In2SeBrCl3 [Fmm2, No. 42] was studied in DFT-PBEsol, where its hole mass (harmonic mean over directions) equals 0.351 m_e, its shear modulus (Hill average) equals 5.92 GPa, its Young's modulus (Hill average) equals 15.78 GPa, its highest zone-centre vibration of the computed cell equals 247.1 cm⁻¹, its energy of mixing from In2SeCl4 and In2SeBr4 in the I4/mmm structure equals 2.137 meV/atom and its Poisson's ratio (Hill average) equals 0.333.
ordered Mg0.5Cd0.5Se0.25Te0.75 [Fmm2, No. 42] was studied in mBJ, where its hole mass (harmonic mean over directions) equals 0.495 m_e.
MgLa2GeO6 [C2/m, No. 12] was studied in DFT (r2SCAN) (remark: doubtful), where its hole mass (harmonic mean over directions) equals 1.543 m_e.
BaSrCaTeO6 [Cm, No. 8] was studied in DFT-PBEsol (remark: doubtful), where its hole mass (harmonic mean over directions) equals 2.535 m_e.